Crystal	System	Method	Remark	Result
N-on-O substitutional defect near the amorphous HfO₂/amorphous InGaZn₄O₇ heterointerface	1.9 Å from interface 2 in a-InGaZn₄O₇, coordinated by 1 Ga, 1 In and 2 Zn	DFT-HSE06	one site in one model; this method missed its lab check	isotropic 14N hyperfine splitting constant of the atom bearing the most spin density, in the 0 charge state 30.7 MHz
an O vacancy with added N near the interface of amorphous Al2O3 on amorphous InGaZnO4	2.5 Å into the amorphous InGaZnO4 from interface 2	DFT-HSE06	one site in one model; the defect moves or rebonds away from this site; this method missed its lab check	isotropic 14N hyperfine splitting constant of the atom bearing the most spin density, in the +4 charge state 43.9 MHz